1. Mg4Zn4Se3S5 (P1): HSE06 computed E<sub>gap</sub> 3.6 eV
2. CuNiHf (#107): PBEsol cell volume per atom 14 Å³ per atom